[RPBE] W impurity at the fcc Ir Σ9 (114)[1-10] symmetric tilt GB, 0.8 solute atoms per nm² (remark: the same calculation in r2SCAN missed its lab check; a lower structure may exist): E_seg at the most stable site (reference: most stable site in bulk Ir, negative = bound) = -0.35 eV